DFT results

Q: What does r2SCAN meta-GGA give for Si substituting for Ni at the Σ5 (310)[001] symmetric tilt grain boundary in fluorite NiSi$_2$ (substituting for Ni 0.9 Å from the boundary plane, one antisite atom per 0.92 nm²) (remark: not checked against measurements)?
A: The segregation energy from a substitutional site in bulk NiSi2 (negative if bound) is -0.64 eV.

Task: estimate the DFT (PBEsol) result for Cu replacing Ni at the coincidence interface joining the Si-terminated (111) face of NiSi$_2$ to the Ti-terminated (111) face of TiN (one solute atom per 0.88 nm², matched at 7:12 surface cells, rotated by 10.9°, TiN strained by -2.8% and -2.8%) (remark: not checked against measurements; an idealized interface, with no sites tried inside the TiN).
Answer: segregation energy from a substitutional site in bulk NiSi2 (negative if bound) (most stable site) -0.65 eV